DFT results

Calculations on TiIrO₄ [Cmmm, orthorhombic] (+2% axial strain in the [001] direction) with WC yield a density of states within about 0.2 eV of the Fermi level of 0.375 states/eV per atom. With PBE+D4, we obtain for a 2D sheet of aluminum telluride (Al₂Te₃) a density of states within about 0.2 eV of the Fermi level of 0.261 states/eV per atom.